Simulation summary

We ran DFT (r2SCAN) on GaNb2Ti3 (space group P-3m1) and found that its mean Bader charge (Ti) is 0.87 e, its mean Bader charge (Nb) is -0.70 e and its mean Bader charge (Ga) is -1.21 e.

When K2NiO6Pd2 (space group C2/m) is calculated with r2SCAN+U, the gap slope with pressure is 18.7 meV/GPa, the calculated gap slope with log volume is -1.72 eV, the calculated least direct gap slope with log volume is -1.90 eV, the log moment slope with log volume is -0.02 and the hydrostatic bulk modulus is 92.2 GPa.

When CrTiV (space group Imma) is calculated with DFT (r2SCAN), the nearest neighbours (Cr–Cr) is 2.40 Å, the nearest neighbours (V–Cr) is 2.45 Å and the nearest neighbours (Ti–Cr) is 2.83 Å.

When Cl6NiPdTl2 (space group Fm-3m) is calculated with r2SCAN+U, the effective density of valence states at 300 K is 2.3e+20 per cm³, the distance to the next valence band of its spin is 0.00 eV and the distance to the valence top of the other spin is 0.34 eV.